| crystal | space group | theory | average distance from In to its 6 nearest neighbors [Å] | average distance from Sn to its 6 nearest neighbors [Å] |
|---|---|---|---|---|
| Pd6In3Sn5 | Cm | DFT (r2SCAN) | 2.830 | 2.810 |